Relaxed structures from a DFT study of a neutral N atom on Si's site in clean Si(001)-2×1, with its top layer of Ge

They can include metastable forms and reference structures, such as a clean host or a free molecule. Learned potentials proposed many of the starting structures, and made any amorphous part.

A slab (Ge16H32NSi207, net moment 1 μB), relaxed in r2SCAN+rVV10 with the first 64 atoms held:
256
Lattice="15.3748 0 0 0 15.3748 0 0 0 32.5" pbc="T T F"
H 1.133 1.922 6
H 2.711 1.922 6
H 4.977 1.922 6
H 6.554 1.922 6
H 8.82 1.922 6
H 10.398 1.922 6
H 12.664 1.922 6
H 14.242 1.922 6
H 1.133 5.766 6
H 2.711 5.766 6
H 4.977 5.766 6
H 6.554 5.766 6
H 8.82 5.766 6
H 10.398 5.766 6
H 12.664 5.766 6
H 14.242 5.766 6
H 1.133 9.609 6
H 2.711 9.609 6
H 4.977 9.609 6
H 6.554 9.609 6
H 8.82 9.609 6
H 10.398 9.609 6
H 12.664 9.609 6
H 14.242 9.609 6
H 1.133 13.453 6
H 2.711 13.453 6
H 4.977 13.453 6
H 6.554 13.453 6
H 8.82 13.453 6
H 10.398 13.453 6
H 12.664 13.453 6
H 14.242 13.453 6
Si 0 1.922 6.968
Si 3.844 1.922 6.968
Si 7.687 1.922 6.968
Si 11.531 1.922 6.968
Si 0 5.766 6.968
Si 3.844 5.766 6.968
Si 7.687 5.766 6.968
Si 11.531 5.766 6.968
Si 0 9.609 6.968
Si 3.844 9.609 6.968
Si 7.687 9.609 6.968
Si 11.531 9.609 6.968
Si 0 13.453 6.968
Si 3.844 13.453 6.968
Si 7.687 13.453 6.968
Si 11.531 13.453 6.968
Si 0 0 8.327
Si 3.844 0 8.327
Si 7.687 0 8.327
Si 11.531 0 8.327
Si 0 3.844 8.327
Si 3.844 3.844 8.327
Si 7.687 3.844 8.327
Si 11.531 3.844 8.327
Si 0 7.687 8.327
Si 3.844 7.687 8.327
Si 7.687 7.687 8.327
Si 11.531 7.687 8.327
Si 0 11.531 8.327
Si 3.844 11.531 8.327
Si 7.687 11.531 8.327
Si 11.531 11.531 8.327
Si 1.922 -0.001 9.681
Si 5.765 -0.001 9.688
Si 9.609 -0.001 9.681
Si 1.922 3.843 9.681
Si 5.766 3.843 9.687
Si 9.61 3.843 9.681
Si 13.453 3.843 9.687
Si 1.922 7.688 9.681
Si 5.765 7.688 9.687
Si 9.609 7.688 9.681
Si 13.453 7.688 9.687
Si 1.922 11.532 9.681
Si 5.766 11.533 9.688
Si 9.609 11.532 9.681
Si 13.453 11.535 9.689
Si 13.453 15.371 9.689
Si 1.921 1.921 11.035
Si 5.766 1.92 11.048
Si 9.61 1.921 11.035
Si 13.453 1.919 11.046
Si 1.921 5.766 11.035
Si 5.766 5.766 11.047
Si 9.61 5.766 11.035
Si 13.453 5.766 11.047
Si 1.922 9.611 11.035
Si 5.766 9.611 11.048
Si 9.61 9.611 11.035
Si 13.453 9.612 11.046
Si 1.922 13.453 11.038
Si 9.609 13.453 11.038
Si 5.766 13.453 11.053
Si 13.453 13.453 11.061
Si 0.006 1.919 12.398
Si 3.836 1.92 12.399
Si 7.695 1.92 12.4
Si 11.525 1.919 12.398
Si 0.007 5.765 12.4
Si 3.836 5.766 12.398
Si 7.695 5.765 12.399
Si 11.524 5.766 12.4
Si 0.006 9.612 12.398
Si 3.836 9.612 12.4
Si 7.696 9.611 12.399
Si 11.525 9.613 12.398
Si 0.014 13.451 12.411
Si 3.836 13.454 12.406
Si 7.695 13.452 12.406
Si 11.517 13.455 12.411
Si 0.018 0.003 13.766
Si 3.834 0.002 13.764
Si 7.703 0.001 13.764
Si 11.517 0.006 13.769
Si 0.005 3.839 13.755
Si 3.828 3.843 13.755
Si 7.697 3.842 13.756
Si 11.519 3.84 13.754
Si 0.012 7.691 13.754
Si 3.835 7.689 13.756
Si 7.704 7.689 13.755
Si 11.526 7.692 13.755
Si 0.014 11.525 13.769
Si 3.828 11.53 13.764
Si 7.697 11.529 13.765
Si 11.513 11.528 13.766
Si 5.77 0.002 15.097
Si 1.915 3.839 15.134
Si 5.761 3.842 15.087
Si 9.609 3.84 15.134
Si 13.449 3.84 15.092
Si 1.922 7.691 15.134
Si 5.771 7.689 15.087
Si 9.617 7.692 15.134
Si 13.457 7.692 15.092
Si 5.761 11.53 15.097
Si 13.449 11.535 15.097
Si 13.457 15.371 15.097
Si 1.929 0.008 15.155
Si 9.606 0.012 15.158
Si 1.925 11.519 15.158
Si 9.602 11.523 15.155
Si 5.765 1.926 16.445
Si 13.451 1.916 16.441
Si 5.766 5.766 16.429
Si 13.453 5.766 16.435
Si 5.766 9.605 16.445
Si 13.454 9.615 16.441
Si 5.766 13.453 16.442
Si 1.93 1.936 16.528
Si 9.595 1.941 16.534
Si 1.906 5.765 16.487
Si 9.625 5.766 16.488
Si 1.937 9.59 16.534
Si 9.602 9.595 16.528
Si 1.912 13.452 16.511
Si 9.619 13.454 16.511
Si 13.453 13.453 16.454
Si 11.566 1.918 17.836
Si 15.336 1.916 17.836
Si 3.862 5.764 17.797
Si 7.67 5.767 17.798
Si 11.569 5.764 17.827
Si 15.337 5.767 17.827
Si 11.57 9.615 17.837
Si 15.34 9.613 17.836
Si 3.87 13.45 17.822
Si 7.661 13.456 17.822
Si 3.898 1.938 17.857
Si 7.626 1.949 17.868
Si 3.906 9.582 17.868
Si 7.633 9.593 17.857
Si 11.569 13.453 17.852
Si 15.337 13.452 17.852
Si 7.624 0.001 19.183
Si 11.564 0.005 19.211
Si 15.298 0.003 19.211
Si 11.61 3.841 19.183
Si 15.327 3.842 19.18
Si 3.926 3.894 19.205
Si 7.628 3.905 19.221
Si 3.903 7.626 19.22
Si 7.605 7.637 19.206
Si 11.579 7.689 19.181
Si 15.296 7.69 19.182
Si 3.907 11.53 19.183
Si 7.667 11.536 19.18
Si 11.608 11.528 19.211
Si 15.342 11.526 19.21
Si 3.864 15.37 19.18
Si 1.936 3.83 20.41
Si 9.635 3.833 20.417
Si 1.896 7.699 20.417
Si 9.596 7.701 20.411
Si 9.582 0.002 20.459
Si 1.949 11.529 20.458
Si 9.633 11.539 20.456
Si 1.898 15.367 20.456
Si 5.738 0.029 20.604
Si 5.793 11.503 20.604
Si 13.425 0.016 20.682
Si 13.474 3.85 20.655
Si 5.772 4.095 20.721
Si 5.759 7.437 20.722
Si 13.432 7.68 20.655
Si 13.481 11.515 20.682
Si 1.987 5.764 21.7
Si 9.547 5.767 21.702
Si 1.921 1.926 21.773
Si 9.584 1.932 21.787
N 5.764 5.766 21.796
Si 1.948 9.6 21.788
Si 9.612 9.607 21.773
Si 1.924 13.449 21.802
Si 9.608 13.457 21.804
Si 5.756 2.001 21.97
Si 5.776 9.53 21.971
Si 5.766 13.453 22.017
Si 13.445 1.954 22.08
Si 13.454 5.765 22.051
Si 13.461 9.577 22.08
Si 13.453 13.453 22.058
Si 4.077 5.642 22.909
Si 7.456 5.891 22.911
Si 7.707 1.767 23.247
Si 3.788 2.04 23.238
Si 11.366 5.652 23.24
Si 0.169 5.878 23.239
Si 7.744 9.492 23.239
Si 3.825 9.765 23.248
Si 0.115 1.826 23.312
Si 11.402 2.094 23.316
Si 0.131 9.436 23.316
Si 11.417 9.703 23.311
Si 3.774 13.328 23.293
Si 11.445 13.333 23.314
Si 0.088 13.57 23.313
Si 7.756 13.579 23.294
Ge 8.374 3.918 23.903
Ge 3.158 7.614 23.902
Ge 2.924 0.011 24.105
Ge 10.572 0.02 24.1
Ge 1.08 3.874 24.089
Ge 10.454 7.655 24.091
Ge 0.959 11.509 24.103
Ge 8.608 11.521 24.107
Ge 3.566 3.956 24.711
Ge 7.968 7.576 24.711
Ge 0.552 0.011 24.898
Ge 8.184 0.013 24.892
Ge 10.743 3.918 24.864
Ge 0.79 7.612 24.863
Ge 3.347 11.52 24.891
Ge 10.982 11.518 24.899

A slab (Ge16H32NSi207, net moment 1 μB), relaxed in r2SCAN+rVV10 with the first 64 atoms held:
256
Lattice="15.3748 0 0 0 15.3748 0 0 0 32.5" pbc="T T F"
H 1.133 1.922 6
H 2.711 1.922 6
H 4.977 1.922 6
H 6.554 1.922 6
H 8.82 1.922 6
H 10.398 1.922 6
H 12.664 1.922 6
H 14.242 1.922 6
H 1.133 5.766 6
H 2.711 5.766 6
H 4.977 5.766 6
H 6.554 5.766 6
H 8.82 5.766 6
H 10.398 5.766 6
H 12.664 5.766 6
H 14.242 5.766 6
H 1.133 9.609 6
H 2.711 9.609 6
H 4.977 9.609 6
H 6.554 9.609 6
H 8.82 9.609 6
H 10.398 9.609 6
H 12.664 9.609 6
H 14.242 9.609 6
H 1.133 13.453 6
H 2.711 13.453 6
H 4.977 13.453 6
H 6.554 13.453 6
H 8.82 13.453 6
H 10.398 13.453 6
H 12.664 13.453 6
H 14.242 13.453 6
Si 0 1.922 6.968
Si 3.844 1.922 6.968
Si 7.687 1.922 6.968
Si 11.531 1.922 6.968
Si 0 5.766 6.968
Si 3.844 5.766 6.968
Si 7.687 5.766 6.968
Si 11.531 5.766 6.968
Si 0 9.609 6.968
Si 3.844 9.609 6.968
Si 7.687 9.609 6.968
Si 11.531 9.609 6.968
Si 0 13.453 6.968
Si 3.844 13.453 6.968
Si 7.687 13.453 6.968
Si 11.531 13.453 6.968
Si 0 0 8.327
Si 3.844 0 8.327
Si 7.687 0 8.327
Si 11.531 0 8.327
Si 0 3.844 8.327
Si 3.844 3.844 8.327
Si 7.687 3.844 8.327
Si 11.531 3.844 8.327
Si 0 7.687 8.327
Si 3.844 7.687 8.327
Si 7.687 7.687 8.327
Si 11.531 7.687 8.327
Si 0 11.531 8.327
Si 3.844 11.531 8.327
Si 7.687 11.531 8.327
Si 11.531 11.531 8.327
Si 5.766 -0.001 9.687
Si 9.609 -0.001 9.68
Si 1.922 3.843 9.681
Si 5.766 3.843 9.687
Si 9.609 3.843 9.68
Si 13.452 3.842 9.687
Si 1.922 7.688 9.681
Si 5.766 7.688 9.687
Si 9.61 7.688 9.681
Si 13.453 7.689 9.687
Si 1.922 11.533 9.682
Si 5.766 11.533 9.687
Si 9.609 11.532 9.68
Si 13.452 11.535 9.688
Si 1.922 15.373 9.682
Si 13.451 15.371 9.688
Si 1.923 1.92 11.036
Si 5.768 1.92 11.047
Si 9.61 1.92 11.035
Si 13.452 1.917 11.046
Si 1.922 5.765 11.036
Si 5.767 5.766 11.047
Si 9.609 5.766 11.034
Si 13.451 5.765 11.047
Si 1.922 9.611 11.036
Si 5.768 9.611 11.047
Si 9.61 9.611 11.036
Si 13.452 9.614 11.046
Si 1.924 13.453 11.042
Si 9.607 13.453 11.036
Si 5.768 13.453 11.052
Si 13.446 13.453 11.059
Si 0.005 1.916 12.397
Si 3.84 1.92 12.398
Si 7.696 1.919 12.401
Si 11.524 1.918 12.399
Si 0.004 5.765 12.398
Si 3.839 5.766 12.399
Si 7.696 5.765 12.399
Si 11.522 5.765 12.4
Si 0.005 9.615 12.398
Si 3.84 9.612 12.398
Si 7.696 9.611 12.401
Si 11.524 9.614 12.399
Si 0.006 13.454 12.405
Si 3.842 13.454 12.407
Si 7.698 13.453 12.406
Si 11.511 13.453 12.414
Si 0.009 -0.001 13.766
Si 3.839 0.003 13.765
Si 7.7 0 13.766
Si 11.505 0.005 13.77
Si 0.008 3.838 13.75
Si 3.839 3.842 13.755
Si 7.705 3.842 13.756
Si 11.524 3.839 13.755
Si 0.001 7.692 13.751
Si 3.832 7.69 13.754
Si 7.697 7.688 13.757
Si 11.516 7.692 13.754
Si 0.012 11.533 13.764
Si 3.843 11.529 13.765
Si 7.707 11.531 13.764
Si 11.511 11.527 13.772
Si 1.927 0.001 15.144
Si 5.772 0.002 15.106
Si 1.921 3.836 15.123
Si 5.774 3.841 15.091
Si 9.616 3.839 15.138
Si 13.454 3.84 15.092
Si 1.914 7.694 15.123
Si 5.764 7.687 15.092
Si 9.608 7.691 15.138
Si 13.445 7.692 15.091
Si 1.93 11.536 15.14
Si 5.78 11.528 15.103
Si 13.45 11.536 15.099
Si 13.443 15.371 15.094
Si 9.597 0.014 15.167
Si 9.603 11.517 15.168
Si 13.439 1.915 16.44
Si 5.767 5.763 16.435
Si 13.449 5.767 16.434
Si 13.434 9.613 16.443
Si 1.927 1.926 16.507
Si 5.781 1.928 16.455
Si 9.589 1.945 16.545
Si 1.905 5.765 16.469
Si 9.626 5.765 16.49
Si 1.919 9.61 16.499
Si 5.777 9.602 16.452
Si 9.586 9.585 16.545
Si 1.94 13.455 16.515
Si 5.777 13.451 16.451
Si 9.62 13.453 16.519
Si 13.459 13.456 16.454
Si 3.891 1.92 17.832
Si 11.559 1.926 17.849
Si 15.334 1.911 17.814
Si 3.85 5.759 17.787
Si 7.675 5.761 17.805
Si 11.568 5.768 17.833
Si 15.341 5.768 17.814
Si 3.88 9.613 17.818
Si 15.331 9.627 17.814
Si 7.667 13.448 17.839
Si 15.359 13.462 17.836
Si 7.634 1.968 17.901
Si 7.629 9.557 17.899
Si 11.553 9.604 17.853
Si 3.896 13.451 17.852
Si 11.575 13.458 17.852
Si 3.893 7.675 19.141
Si 3.94 0.009 19.201
Si 7.676 0 19.193
Si 11.615 0.007 19.215
Si 15.366 0.008 19.198
Si 15.282 3.833 19.152
Si 3.876 3.857 19.165
Si 11.557 3.855 19.2
Si 11.584 7.678 19.21
Si 15.315 7.704 19.154
Si 3.895 11.515 19.199
Si 7.638 11.52 19.196
Si 11.575 11.532 19.209
Si 15.321 11.539 19.188
Si 7.586 3.933 19.265
Si 7.61 7.59 19.262
Si 1.88 3.813 20.375
Si 1.923 7.714 20.374
Si 1.913 11.532 20.448
Si 1.972 0.008 20.457
Si 9.592 3.87 20.477
Si 9.619 7.655 20.484
Si 9.599 11.527 20.467
Si 9.642 15.372 20.467
Si 5.826 0.06 20.647
Si 13.437 3.859 20.641
Si 13.48 7.697 20.644
Si 5.774 11.452 20.643
Si 13.506 0.021 20.662
Si 5.658 4.157 20.706
Si 5.677 7.37 20.676
Si 13.456 11.543 20.654
N 5.351 5.776 21.518
Si 1.922 5.76 21.631
Si 1.973 1.94 21.792
Si 9.64 1.932 21.781
Si 1.954 9.599 21.774
Si 9.636 9.595 21.788
Si 9.622 13.449 21.817
Si 1.943 13.453 21.789
Si 9.695 5.757 21.863
Si 13.504 1.956 22.049
Si 5.818 2.068 22.012
Si 13.519 5.778 22.038
Si 5.815 9.433 21.995
Si 13.505 9.617 22.042
Si 5.786 13.436 22.02
Si 13.477 13.469 22.048
Si 4.005 5.84 22.743
Si 0.188 5.681 23.22
Si 3.833 9.447 23.244
Si 3.859 1.748 23.27
Si 11.47 1.856 23.263
Si 7.82 2.023 23.293
Si 0.15 2.122 23.316
Si 11.549 5.945 23.342
Si 11.489 9.53 23.277
Si 7.807 9.616 23.286
Si 0.14 9.748 23.322
Si 7.763 13.262 23.314
Si 0.113 13.359 23.301
Si 3.788 13.539 23.283
Si 11.476 13.623 23.32
Si 7.988 5.5 23.519
Ge 3.163 3.902 23.864
Ge 1.112 7.691 24.029
Ge 0.978 0.048 24.098
Ge 2.955 11.475 24.111
Ge 10.601 11.567 24.105
Ge 8.638 15.318 24.087
Ge 10.662 3.904 24.195
Ge 8.755 7.622 24.191
Ge 3.595 7.476 24.627
Ge 11.012 0.064 24.891
Ge 0.811 3.954 24.85
Ge 11.141 7.768 24.935
Ge 8.215 11.447 24.895
Ge 0.578 11.554 24.907
Ge 3.362 15.353 24.885
Ge 8.311 3.678 25.075

A slab (Ge16H32NSi207, net moment 1 μB), relaxed in r2SCAN+rVV10 with the first 64 atoms held:
256
Lattice="15.3748 0 0 0 15.3748 0 0 0 32.5" pbc="T T F"
H 1.133 1.922 6
H 2.711 1.922 6
H 4.977 1.922 6
H 6.554 1.922 6
H 8.82 1.922 6
H 10.398 1.922 6
H 12.664 1.922 6
H 14.242 1.922 6
H 1.133 5.766 6
H 2.711 5.766 6
H 4.977 5.766 6
H 6.554 5.766 6
H 8.82 5.766 6
H 10.398 5.766 6
H 12.664 5.766 6
H 14.242 5.766 6
H 1.133 9.609 6
H 2.711 9.609 6
H 4.977 9.609 6
H 6.554 9.609 6
H 8.82 9.609 6
H 10.398 9.609 6
H 12.664 9.609 6
H 14.242 9.609 6
H 1.133 13.453 6
H 2.711 13.453 6
H 4.977 13.453 6
H 6.554 13.453 6
H 8.82 13.453 6
H 10.398 13.453 6
H 12.664 13.453 6
H 14.242 13.453 6
Si 0 1.922 6.968
Si 3.844 1.922 6.968
Si 7.687 1.922 6.968
Si 11.531 1.922 6.968
Si 0 5.766 6.968
Si 3.844 5.766 6.968
Si 7.687 5.766 6.968
Si 11.531 5.766 6.968
Si 0 9.609 6.968
Si 3.844 9.609 6.968
Si 7.687 9.609 6.968
Si 11.531 9.609 6.968
Si 0 13.453 6.968
Si 3.844 13.453 6.968
Si 7.687 13.453 6.968
Si 11.531 13.453 6.968
Si 0 0 8.327
Si 3.844 0 8.327
Si 7.687 0 8.327
Si 11.531 0 8.327
Si 0 3.844 8.327
Si 3.844 3.844 8.327
Si 7.687 3.844 8.327
Si 11.531 3.844 8.327
Si 0 7.687 8.327
Si 3.844 7.687 8.327
Si 7.687 7.687 8.327
Si 11.531 7.687 8.327
Si 0 11.531 8.327
Si 3.844 11.531 8.327
Si 7.687 11.531 8.327
Si 11.531 11.531 8.327
Si 5.766 -0.001 9.686
Si 13.452 -0.001 9.686
Si 1.922 3.842 9.684
Si 5.766 3.843 9.686
Si 9.609 3.843 9.681
Si 13.453 3.843 9.686
Si 1.922 7.689 9.683
Si 5.766 7.688 9.686
Si 9.609 7.688 9.681
Si 13.453 7.688 9.686
Si 1.922 11.536 9.685
Si 5.766 11.532 9.686
Si 9.61 11.533 9.681
Si 13.452 11.532 9.686
Si 1.922 15.37 9.685
Si 9.609 15.373 9.681
Si 1.922 1.917 11.039
Si 5.767 1.92 11.045
Si 9.609 1.92 11.036
Si 13.451 1.921 11.045
Si 1.922 5.766 11.039
Si 5.766 5.766 11.044
Si 9.609 5.766 11.035
Si 13.452 5.766 11.044
Si 1.922 9.614 11.039
Si 5.767 9.611 11.045
Si 9.609 9.611 11.036
Si 13.452 9.611 11.045
Si 5.768 13.453 11.047
Si 9.609 13.453 11.041
Si 13.451 13.453 11.047
Si 1.922 13.453 11.054
Si 0.003 1.917 12.399
Si 3.841 1.916 12.4
Si 7.694 1.919 12.399
Si 11.524 1.92 12.399
Si 0.003 5.765 12.4
Si 3.841 5.766 12.4
Si 7.693 5.765 12.398
Si 11.525 5.766 12.398
Si 0.003 9.615 12.4
Si 3.841 9.614 12.399
Si 7.695 9.611 12.399
Si 11.525 9.612 12.399
Si 3.85 13.452 12.411
Si 7.693 13.452 12.404
Si 11.526 13.454 12.404
Si 15.369 13.454 12.411
Si 3.85 0.001 13.77
Si 7.701 0 13.763
Si 11.523 0.002 13.764
Si 15.371 0.003 13.771
Si 0.003 3.839 13.754
Si 3.834 3.839 13.753
Si 7.693 3.842 13.755
Si 11.517 3.843 13.754
Si 0.01 7.692 13.753
Si 3.841 7.692 13.753
Si 7.701 7.688 13.754
Si 11.525 7.69 13.754
Si 3.848 11.528 13.771
Si 7.695 11.53 13.764
Si 11.518 11.532 13.763
Si 15.369 11.531 13.77
Si 5.784 0.003 15.12
Si 13.439 0.013 15.125
Si 1.918 3.839 15.124
Si 5.763 3.836 15.094
Si 9.605 3.842 15.131
Si 13.446 3.84 15.094
Si 1.926 7.692 15.124
Si 5.773 7.691 15.094
Si 9.614 7.689 15.131
Si 13.456 7.695 15.094
Si 1.921 11.537 15.126
Si 5.78 11.519 15.125
Si 9.606 11.534 15.142
Si 13.434 11.528 15.12
Si 1.923 15.368 15.126
Si 9.612 15.372 15.142
Si 5.758 5.765 16.429
Si 13.461 5.767 16.429
Si 1.918 1.913 16.483
Si 5.783 1.932 16.472
Si 9.606 1.923 16.503
Si 13.425 1.943 16.481
Si 1.922 5.766 16.479
Si 9.609 5.766 16.492
Si 1.926 9.618 16.483
Si 5.794 9.588 16.481
Si 9.613 9.608 16.503
Si 13.436 9.599 16.472
Si 5.782 13.449 16.468
Si 1.922 13.453 16.498
Si 9.609 13.453 16.513
Si 13.437 13.457 16.468
Si 3.861 1.908 17.818
Si 15.35 1.918 17.822
Si 3.865 5.761 17.812
Si 7.649 5.764 17.808
Si 11.57 5.767 17.808
Si 15.353 5.77 17.812
Si 3.869 9.613 17.822
Si 15.357 9.623 17.818
Si 3.873 13.451 17.829
Si 15.346 13.455 17.829
Si 7.688 1.933 17.867
Si 11.516 1.952 17.879
Si 7.703 9.579 17.879
Si 11.531 9.598 17.867
Si 7.676 13.446 17.864
Si 11.543 13.46 17.864
Si 7.635 0.004 19.217
Si 11.529 0.019 19.222
Si 15.307 0 19.185
Si 3.884 3.832 19.157
Si 15.361 3.845 19.162
Si 7.682 3.885 19.21
Si 11.546 3.903 19.235
Si 7.673 7.628 19.235
Si 11.537 7.646 19.21
Si 3.858 7.686 19.162
Si 15.334 7.699 19.157
Si 3.911 11.531 19.185
Si 7.69 11.512 19.222
Si 11.583 11.526 19.217
Si 15.351 11.536 19.189
Si 3.868 15.37 19.189
Si 1.942 3.849 20.449
Si 1.902 7.683 20.449
Si 9.572 0.063 20.519
Si 1.948 11.535 20.45
Si 9.647 11.468 20.519
Si 1.896 15.372 20.45
Si 13.427 0.001 20.633
Si 5.766 3.825 20.577
Si 13.488 3.832 20.587
Si 9.597 4.113 20.576
Si 9.621 7.418 20.576
Si 5.731 7.699 20.587
Si 13.453 7.706 20.577
Si 5.792 11.53 20.633
Si 13.481 11.538 20.641
Si 5.737 15.368 20.641
N 9.609 5.765 21.545
Si 1.924 1.923 21.782
Si 9.613 2.078 21.842
Si 1.922 5.766 21.8
Si 9.606 9.453 21.842
Si 1.92 9.609 21.782
Si 1.922 13.454 21.796
Si 9.609 13.453 21.822
Si 5.838 5.759 21.902
Si 13.38 5.772 21.902
Si 5.762 1.929 22.01
Si 13.47 1.927 22.006
Si 5.748 9.604 22.006
Si 13.457 9.602 22.01
Si 5.77 13.445 22.034
Si 13.449 13.461 22.034
Si 11.143 5.716 22.813
Si 8.075 5.814 22.813
Si 0.084 1.794 23.282
Si 7.735 1.776 23.317
Si 3.765 2.054 23.28
Si 11.489 2.085 23.28
Si 3.843 5.641 23.272
Si 0.001 5.888 23.272
Si 7.729 9.446 23.28
Si 0.079 9.476 23.28
Si 3.76 9.736 23.281
Si 11.484 9.755 23.318
Si 3.768 13.319 23.295
Si 11.453 13.357 23.307
Si 7.766 13.548 23.306
Si 0.076 13.585 23.295
Ge 8.672 3.829 23.956
Ge 10.546 7.702 23.956
Ge 2.913 0 24.099
Ge 10.613 0.051 24.097
Ge 0.915 3.861 24.078
Ge 2.929 7.669 24.077
Ge 0.931 11.529 24.099
Ge 8.606 11.48 24.098
Ge 11.034 4.087 24.626
Ge 8.185 7.444 24.626
Ge 0.533 0.007 24.901
Ge 3.309 3.858 24.878
Ge 0.535 7.672 24.878
Ge 3.312 11.523 24.902
Ge 10.975 11.543 24.884
Ge 8.243 15.363 24.883
